DFT results

Crystal  Space group  Functional  Heat of formation [eV atom⁻¹]
Li2TlFeO4  I-42m  DFT-r2SCAN  -1.56